Computed values

crystal & symmetry & method & result \\
\hline
Ba3Rh7Si2 (barium rhodium silicide) & R-3m, #166 & r2SCAN & mean Bader basin volume V_Bader of Ba 22.6 Å³; mean Bader basin volume V_Bader of Rh 20.1 Å³; mean Bader basin volume V_Bader of Si 10.2 Å³ \\
intermetallic RbGa3 & I-4m2, #119 & r2SCAN & Bader partial charge averaged over Rb sites 0.73 e; Bader partial charge averaged over Ga sites -0.24 e \\
Cu6CoF12 (copper cobalt fluoride) & P-1, #2 & r²SCAN+U & calculated band-gap energy 0.0 eV \\
Na3In2CrO6 (sodium indium chromium oxide) & C2/m, #12 & r²SCAN+U & d_NN(Cr–O) 2.05 angstrom; d_NN(In–O) 2.19 angstrom; d_NN(Na–O) 2.36 angstrom \\
Tl3IBr2 & Immm & r²SCAN+rVV10 & hole effective mass along the b axis 0.28 m₀; hole eff. mass (c direction) 0.53 m₀; effective mass of holes in the a direction 0.56 m₀ \\
HfRb2Ge3O9 & P6_3/m, #176 & r²SCAN + SOC & energy separation of the spin-split valence bands 0.00 meV; α (VB spin splitting) 0.00 eV Å; conduction-band spin splitting 0.00 meV; spin-splitting parameter α of the conduction band 0.00 eV Å \\
intermetallic TiPt9Al2 & P4/mmm, #123 & r2SCAN & formation energy from the elements -0.8 eV/atom \\
intermetallic MgMn2Ga2 & P4/mbm, #127 & r2SCAN & absorptive part of the interband relative permittivity at 0.5 eV 48; absorptive part of the interband relative permittivity at 0.75 eV 45; absorptive part of the interband relative permittivity at 1 eV 38; absorptive part of the interband relative permittivity at 1.25 eV 42; absorptive part of the interband relative permittivity at 1.5 eV 36; absorptive part of the interband relative permittivity at 2 eV 22 \\
GaRbPH & P3m1, #156 & r2SCAN & bulk modulus K 40 GPa \\
FePO4·2H2O & P21/c & HSE06 & calculated smallest direct gap 4.07 eV \\
intermetallic Y2RhPd & P4/mmm, #123 & r2SCAN & ħω_p 5.57 eV; root mean square (RMS) electron velocity on the Fermi surface 7.06 ×10⁵ m/s; λ × ρ_0 12.1 ×10⁻¹⁶ Ω m²; ω_p,min 4.82 eV; largest principal plasma frequency 5.90 eV; resistivity scaling figure of merit ρλ for the best axis 11.2 ×10⁻¹⁶ Ω m² \\
intermetallic Y2ZrPd3Al3 & Amm2, #38 & r2SCAN & spectral position of the reflectivity minimum 690 nm; reflectivity at the bottom of the spectral dip 52 % \\